Simulation summary

a-In–Ga–Zn–O with cation ratio In:Ga:Zn = 1:2:1, 36 Ga atoms, pristine structure from quench run 6
functional: HSE06 on r²SCAN geometries
remark: such values missed their lab check; a learned potential made the glass
all-site mean magnitude of C_Q (eQV_zz/h) for ⁷¹Ga: 18.3 MHz
mean absolute ⁷¹Ga C_Q of the 30 GaO4 sites: 18.5 MHz
mean absolute ⁷¹Ga C_Q of the 6 GaO5 sites: 17.5 MHz